DFT results

compound & system & theory & remark & +2/+1 trap level above the GaN valence band edge [eV] & +1/0 trap level above the GaN valence band edge [eV] \\
\hline
a Ga dangling bond (backed by three N) with Si in place of the Ga near the interface of SiO2 on the polar faces of GaN & 0.6 Å into the GaN from interface 1, the Ga face, (0001), of GaN against SiO2 & HSE06 & one site in one model; this method missed its lab check & 1.92 & 2.72 \\